clean TiN (100) facet, HCOOH adsorbed, 1.16 nm² cell
functional: optB88-vdW//r²SCAN+rVV10
remark: not checked against measurements
molecular E_ads, negative for exothermic adsorption: -1.07 eV